According to BEEF-vdW, α-IrSn4 has an enthalpy of formation of -0.16 eV per atom. At the BEEF-vdW level, Mo2O12Y5 (C2/m) (remark: doubtful: it includes the strain energy of another functional's geometry) shows an enthalpy of formation of -3.16 eV per atom. At the GGA-PBEsol level, GeMn (Pm-3m) shows a mean atomic volume of 12.1 Å^3/atom. At the GGA-PBEsol level, CoNiSi2 (P21) ((010) biaxial strain, ε = +3.6%) shows an energy difference ΔE with respect to the unstrained lattice of 29.12 meV atom⁻¹ and a direction-averaged in-plane stress σip (positive for tension) of 11.57 GPa. According to LDA, Pd2RuSi4W2 (P3m1) has an enthalpy of formation of -0.04 eV per atom. According to HSE, AlCuIrNb (P42/mmc) has a calculated E_gap of 0.00 eV. According to r²SCAN, CGaOY (R-3m) has an enthalpy of formation of -1.58 eV per atom. According to SevenNet-l3i5+D3(BJ) (machine-learned potential), ordered TlAlSe1.5Te0.5 (Pm) has an enthalpy of formation of -0.42 eV per atom. According to vdW-DF, Ag2GeMgSe4 (Aem2) (remark: doubtful: it includes the strain energy of another functional's geometry) has an enthalpy of formation of -0.36 eV per atom. At the HSE level, Cu2GeSeTe3Zn (Cm) (ordering with P1 symmetry, 50% of pairs unlike) shows a calculated E_gap of 0.38 eV. According to GGA-PBEsol, ordered Ga0.625Al0.375N (R3m) has an enthalpy of formation of -0.94 eV per atom. At the revTPSS level, RuS4Sr2 (I4/mmm) (at 2 gigapascals) shows a DOS near EF (about ±0.2 eV) of 0.657 states/eV per atom.